Calculated properties

| formula | symmetry | functional | result |
|---|---|---|---|
| tetragonal dimanganese boride | I4/mcm | PBE | spin moment of Mn 1.24 μB; spin moment of B 0.00 μB |
| tetragonal Pb₂MnO₄ | P4̄2₁c | revTPSS | spin moment of Mn 2.35 μB |